{"formula": "Pb3CdSe4", "sg": "I4/mmm", "case": "at 2 GPa", "xc": "WC", "cell volume per atom [Å3/atom]": 26.6}
{"formula": "MgPb2", "sg": "Pnma, #62", "xc": "EAM (force field)", "cell volume per atom [Å3/atom]": 27.2}
{"formula": "TiVN2", "sg": "R-3m, #166", "case": "+1.2% [11-20] uniaxial strain", "xc": "PET-OMAD-S (machine-learned potential)", "strain energy per atom [meV/atom]": 1.320, "σ (uniaxial, tension positive) [GPa]": 3.928}
{"formula": "PdNi2Ge4", "sg": "R-3m", "xc": "DFT (r2SCAN)", "density of states N(E) averaged over approximately EF ± 0.2 eV [states/eV per atom]": 0.316}
{"formula": "corundum-type Mg4Ta2O9", "sg": "P-3c1", "case": "+3% biaxial strain in the (11-20) plane", "xc": "MS2", "CBM effective mass [mₑ]": 1.45}
{"formula": "blue gold (AuIn2)", "case": "[001], [110] shear strain component = +5.4%", "xc": "OFR2", "tangential stress [GPa]": 1.469}
{"formula": "In5Sn2", "sg": "C2/m, #12", "xc": "SG4", "remark": "doubtful: it includes the strain energy of another functional's geometry", "heat of formation [eV/atom]": -0.03}
{"formula": "MoZrSeTe3", "sg": "P3m1, #156", "case": "[11-20], [0001] shear strain component = +2.25%", "xc": "r2SCAN+rVV10", "density of states N(E) averaged over approximately EF ± 0.4 eV [states/eV per atom]": 0.273, "strain energy per atom [meV/atom]": 0.377, "tangential stress [GPa]": 0.190}
{"formula": "MgCd6Se5Te2", "sg": "R3m, #160", "xc": "DFT (PBEsol)", "cell volume per atom [Å3/atom]": 29.7}
{"formula": "MnAgIn2Te4", "sg": "I-42m, #121", "case": "-1.5% isotropic strain within the (001) plane", "xc": "DFT (PBEsol)", "net magnetic moment μ [Bohr magnetons per atom]": 0.52}
{"formula": "MgGeN2", "sg": "R-3m", "xc": "DFT (PBEsol)", "cell volume per atom [Å3/atom]": 9.5}
{"formula": "CdSnO2", "sg": "Pmm2, #25", "case": "at p = 4 GPa", "xc": "r2SCAN+D3(BJ)", "reciprocal of the direction-averaged inverse hole effective mass [mₑ]": 0.378}